Calculated properties

Task: estimate the DFT (r²SCAN) result for CrVO4-III (start: r²SCAN).
Answer: r²SCAN bandgap before the G₀W₀ correction 2.03 eV

Task: estimate the derived from DFT (r²SCAN) result for InSiSe3 (P-31m).
Answer: r²SCAN bandgap before the G₀W₀ correction 1.55 eV

Q: What does derived from DFT (r²SCAN) give for Na2CdCl4 (Pbam)?
A: The r²SCAN bandgap before the G₀W₀ correction is 4.39 eV.

Q: What does derived from DFT (r²SCAN) give for LuBi(BO3)2 (R-3)?
A: The r²SCAN bandgap before the G₀W₀ correction is 4.39 eV.

Q: What does derived from DFT (r²SCAN) give for RbTlGeS3 (C2/m)?
A: The r²SCAN bandgap before the G₀W₀ correction is 2.07 eV.

Task: estimate the derived from DFT (r²SCAN) result for Zn2As2O7 (Fd-3m).
Answer: r²SCAN bandgap before the G₀W₀ correction 1.44 eV

Q: What does derived from DFT (r²SCAN) give for Ra8Sb4O17 (Cm)?
A: The r²SCAN bandgap before the G₀W₀ correction is 2.44 eV.

Task: estimate the derived from DFT (r²SCAN) result for cubic ZrOS.
Answer: r²SCAN bandgap before the G₀W₀ correction 2.85 eV

Q: What does derived from DFT (r²SCAN) give for Os2Sn3 (P-4c2)?
A: The r²SCAN bandgap before the G₀W₀ correction is 0.32 eV.

Q: What does derived from DFT (r²SCAN) give for Bi2Zr2O7 (Fd-3m)?
A: The r²SCAN bandgap before the G₀W₀ correction is 3.32 eV.

Q: What does derived from DFT (r²SCAN) give for Ca2PbO4 (Pbam)?
A: The r²SCAN bandgap before the G₀W₀ correction is 1.96 eV.

Q: What does derived from DFT (r²SCAN) give for KCuZrSe3 (Cmcm)?
A: The r²SCAN bandgap before the G₀W₀ correction is 0.53 eV.

Q: What does derived from DFT (r²SCAN) give for BaCd2O3 (Pmmn)?
A: The r²SCAN bandgap before the G₀W₀ correction is 1.02 eV.

Q: What does derived from DFT (r²SCAN) give for KEr2CuSe4 (Cmcm) (remark: 4f levels left out)?
A: The r²SCAN bandgap before the G₀W₀ correction is 1.14 eV.

Q: What does derived from DFT (r²SCAN) give for Al2SiO5 (Pnnm)?
A: The r²SCAN bandgap before the G₀W₀ correction is 5.70 eV.

Task: estimate the derived from DFT (r²SCAN) result for Sc4Hf3O12 (P-1).
Answer: r²SCAN bandgap before the G₀W₀ correction 4.78 eV